At the r2SCAN on r2SCAN+rVV10 geometries level, intact adsorbed AsH3 on adsorbate-free Cu(111) (1.14 nm⁻² coverage) shows an electron work function (EWF) with adsorbate of 4.10 eV.